Calculated properties

Q: What does PET-MAD (a learned potential) give for the P-doped Rh Σ11(113) GB (tight substitutional site, 2× cell)?
A: The segregation energy per defect is -0.291 eV, the grain-boundary energy γGB is 0.237 J m-2 and the excess volume is 0.737 Å.

Q: What does PET-MAD (a learned potential) give for a Σ3(111) iridium grain boundary with nitrogen segregated to interstitial site 1?
A: The segregation energy per defect is -0.87 eV, the grain-boundary energy γGB is -2.11 J m-2 and the excess volume is 1.09 Å.

Task: estimate the PET-MAD (a learned potential) result for a Σ9(114) GB in copper containing a monovacancy at the large-volume site.
Answer: segregation energy per defect 0.0501 eV, grain-boundary energy γGB 1.42 J m-2 and excess volume 0.706 Å

Q: What does PET-MAD (a learned potential) give for a Σ3(111) GB in Ir with S segregated to the large-volume substitutional site in a 2-fold supercell?
A: The segregation energy per defect is -1.21 eV, the grain-boundary energy γGB is -1.41 J m-2 and the excess volume is 1.19 Å.

Task: estimate the PET-MAD (a learned potential) result for a Σ5(310) Cu grain boundary with C at both interstitial site 1 and the tight substitutional site.
Answer: segregation energy per defect -0.329 eV, grain-boundary energy γGB 0.423 J m-2 and excess volume 0.678 Å

Q: What does PET-MAD (a learned potential) give for a Σ5 twist (100) grain boundary in Cu with S in hole 1 and O in hole 2 and S for its tight atom?
A: The segregation energy per defect is -0.373 eV, the grain-boundary energy γGB is 0.26 J m-2 and the excess volume is 1.25 Å.

Q: What does r²SCAN give for a Σ9(221) grain boundary in Co with S at interstitial site 1?
A: The segregation energy per defect is -0.724 eV, the grain-boundary energy γGB is 0.653 J m-2 and the excess volume is 0.678 Å.

Task: estimate the r²SCAN result for a Σ5(310) CSL boundary in Mo decorated with B at interstice no. 1.
Answer: segregation energy per defect -3.82 eV, grain-boundary energy γGB -2.05 J m-2, excess volume 0.468 Å and grain boundary specific resistivity 1.449 fΩ m²

Task: estimate the PET-MAD (a learned potential) result for a Σ3(111) GB in Ir with P segregated to the large-volume substitutional site in a 3-fold supercell.
Answer: segregation energy per defect 0.0864 eV, grain-boundary energy γGB 0.149 J m-2 and excess volume 0.680 Å

Q: What does PET-MAD (a learned potential) give for a Σ5(310) grain boundary in Cu with S in hole 1 and S for its roomy atom?
A: The segregation energy per defect is -0.954 eV and the excess volume is 1.94 Å.

Task: estimate the r²SCAN result for a Σ3(112) molybdenum grain boundary with carbon segregated to interstitial site 2.
Answer: segregation energy per defect -1.54 eV, grain-boundary energy γGB -1.35 J m-2, excess volume 0.482 Å and grain boundary specific resistivity 1.048 fΩ m²

Task: estimate the PET-MAD (a learned potential) result for a Σ13(510) grain boundary in Ir (second structure) with Cl at interstitial site 1 and substitutional Cl at the loose site.
Answer: segregation energy per defect -3.38 eV and excess volume 1.31 Å

Task: estimate the PET-MAD (a learned potential, grain ang: 18, relaxed ang: 12) result for a Σ3(111) iridium grain boundary with oxygen segregated to interstitial site 2.
Answer: segregation energy per defect -1.57 eV, grain-boundary energy γGB -3.88 J m-2 and excess volume 1.24 Å

Task: estimate the PET-MAD (a learned potential) result for the Σ13(510) W GB (variant 2) with S_i in cavity 2.
Answer: segregation energy per defect -3.90 eV and excess volume 0.533 Å

Task: estimate the r²SCAN (our DFT code, relaxing) result for a Σ5(310) CSL boundary in W decorated with Cl at interstice no. 3.
Answer: segregation energy per defect -3.54 eV, grain-boundary energy γGB -1.15 J m-2 and excess volume 1.47 Å

Task: estimate the PET-MAD (a learned potential) result for Cu Σ11(332) GB (structure II) + O_i (site 1).
Answer: segregation energy per defect -0.991 eV, grain-boundary energy γGB 0.332 J m-2 and excess volume 0.329 Å

Task: estimate the r²SCAN result for a Σ9(221) grain boundary in Ir with Si at interstitial site 1.
Answer: segregation energy per defect -0.856 eV, grain-boundary energy γGB 0.651 J m-2, excess volume 0.710 Å and grain boundary specific resistivity 0.6883 fΩ m²

Task: estimate the r²SCAN (our DFT code, relaxing) result for a Σ3 twist (110) grain boundary in Mo with S in hole 1 and its roomy atom taken out and its tight atom taken out.
Answer: segregation energy per defect -1.88 eV, excess volume 1.07 Å and grain boundary specific resistivity 1.127 fΩ m²

Task: estimate the PET-MAD (a learned potential) result for a (10-13) ruthenium grain boundary (form 2) decorated with boron impurities at interstitial positions 1, 2 and 3.
Answer: segregation energy per defect -1.18 eV and excess volume 1.03 Å

Q: What does PET-MAD (a learned potential) give for the C-doped Ru (10-11) GB (interstitial site 1)?
A: The segregation energy per defect is -0.456 eV and the excess volume is 0.437 Å.

Task: estimate the PET-MAD (a learned potential) result for a (11-22) ruthenium grain boundary with the atom at the spacious site removed.
Answer: segregation energy per defect 0.204 eV, grain-boundary energy γGB 2.20 J m-2 and excess volume 0.564 Å

Task: estimate the PET-MAD (a learned potential) result for a Σ3(111) grain boundary in Mo (structure 2) with a vacancy at the compressed site.
Answer: segregation energy per defect -3.19 eV, grain-boundary energy γGB 1.90 J m-2 and excess volume 0.213 Å

Task: estimate the PET-MAD (a learned potential) result for the S-doped Ru (21-30) GB (interstitial site 1).
Answer: segregation energy per defect -1.71 eV, grain-boundary energy γGB 0.609 J m-2 and excess volume 0.552 Å

Q: What does PET-MAD (a learned potential) give for the ruthenium (10-15) grain boundary co-doped with carbon (interstitial site 2) and sulfur (tight substitutional site)?
A: The segregation energy per defect is -1.12 eV and the excess volume is 0.576 Å.

Task: estimate the PET-OMATPES (a learned potential) result for a Σ5(210) grain boundary in Co with H in hole 1 and P for its tight atom.
Answer: segregation energy per defect -0.891 eV, grain-boundary energy γGB -0.572 J m-2 and excess volume 0.911 Å

Task: estimate the PET-MAD (a learned potential) result for a Σ13(510) grain boundary in W with F in hole 1.
Answer: segregation energy per defect -3.30 eV and excess volume 0.481 Å

Task: estimate the PET-MAD (a learned potential) result for a Σ13(320) grain boundary in Mo, second form, with C in hole 1 and C in hole 2 and H in hole 3.
Answer: segregation energy per defect -1.56 eV, grain-boundary energy γGB -0.137 J m-2 and excess volume 0.352 Å

Task: estimate the PET-MAD (a learned potential) result for a Σ11(113) grain boundary in Rh with B for its roomy atom and Si for its tight atom, in a 2-fold cell.
Answer: segregation energy per defect 0.0698 eV, grain-boundary energy γGB 0.524 J m-2 and excess volume 0.961 Å

Q: What does r²SCAN (our DFT code, on a learned potential's structure, coarse mesh) give for Mo Σ11(113) GB + C_i (site 1) + S_i (site 3) + Mo vacancy (loose site)?
A: The segregation energy per defect is -1.15 eV and the grain-boundary energy γGB is 1.98 J m-2.

Q: What does PET-MAD (a learned potential) give for a Σ = 13 (320) boundary in iridium with an atom missing from the expanded site?
A: The segregation energy per defect is 0.189 eV, the grain-boundary energy γGB is 2.81 J m-2 and the excess volume is 0.946 Å.

Q: What does PET-MAD (a learned potential, grain ang: 18, relaxed ang: 13) give for a Σ9(114) grain boundary in Mo with O at interstitial site 1 and C at interstitial site 3?
A: The segregation energy per defect is -1.86 eV, the grain-boundary energy γGB is -0.974 J m-2 and the excess volume is 0.698 Å.

Q: What does r²SCAN (VASP, on a learned potential's structure, coarse mesh) give for a Σ3(112) rhodium grain boundary with boron segregated to interstitial site 1?
A: The segregation energy per defect is -0.936 eV and the grain-boundary energy γGB is 0.0839 J m-2.